r²SCAN gives the (010) face of orthorhombic Ta11Nb (space group Cmmm, No. 65) (13.9 Å thick) a surface energy per unit area of 2.60 J m-2.

r²SCAN+D3(BJ) gives a two-dimensional crystal of monoclinic Hf3PtS8 (space group P2/m, No. 10) (2-layer slab) an energy of cleavage of 0.36 J m-2.

PBEsol gives the (010) face of double perovskite Sr2YSbO6 (8.8 Å thick) a surface energy per unit area of 1.26 J m-2.

PBEsol predicts that the (110) face of orthorhombic InGaAs2 (space group Amm2, No. 38) (8.7 Å thick) has an electronic density of states near the Fermi level (within about 0.2 eV) of 0.293 states/eV per atom.

vdW-DF3-opt1 gives the (010) surface of MgPd6Zn5 (space group Cmmm) (18.4 Å film) an electronic density of states near the Fermi level (within about 0.2 eV) of 0.329 states/eV per atom.

r²SCAN predicts that substitutional Al on the Si site (Al_Si) (site 3 of 3) in orthorhombic Ca2PtPd3Si4 (space group C222, No. 21) (on 1 of 12 sublattice sites) has an electronic density of states near the Fermi level (within about 0.4 eV) of 0.414 states/eV per atom.

r²SCAN gives the (110) face of orthorhombic NbW2Mo4 (space group Fmmm, No. 69) (6.4 Å thick) a surface energy per unit area of 3.41 J m-2.

r²SCAN+SOC gives substitutional Hg on the Ag site (Hg_Ag) in tetragonal Sr4PtAg (space group P4/mmm, No. 123) (on 1 of 4 sublattice sites) an electronic density of states near the Fermi level (within about 0.4 eV) of 0.702 states/eV per atom.

PBEsol gives the (100) face of orthorhombic TaPd2 (space group Immm, No. 71) (7.1 Å thick) a surface energy per unit area of 2.52 J m-2.

Measurements on CrSi (P213) find a work function of 3.47 eV (298 K). r²SCAN predicts that the (001) face of tetragonal chromium monosilicide (CrSi) (space group P4/nmm, No. 129) (10.3 Å thick) has an E_vac − EF of 3.87 eV.

HSE06 gives trigonal RuCo3 (space group P-3m1, No. 164) a magnetic moment of 1.51 Bohr magnetons per atom.

N12 gives substitutional P on the S site (P_S) in CuAu-ordered copper indium sulfide (on 1 of 16 sublattice sites) an energy of substitution of 1.25 eV.

PBEsol gives a neutral missing Sc atom (v_Sc) (site 2 of 2) in rhombohedral Sc2In3N5 (space group R3m, No. 160) (30-atom supercell) a theoretical energy of the lowest unoccupied state relative to the highest occupied state of 0.000 eV.

HSE06 predicts that monoclinic Nb5CrW4 (space group Cm, No. 8) (remark: doubtful: it includes the strain energy of another functional's geometry) has a heat of formation of 0.09 eV atom⁻¹.

HSE06 gives NaLiMn2Cl6 (space group R3) a theoretical band gap of 5.14 eV.

PBEsol gives the (110) surface of Sr4RhAg2 (space group C2/m) (4.4 Å film) an E_vac − EF of 2.37 eV.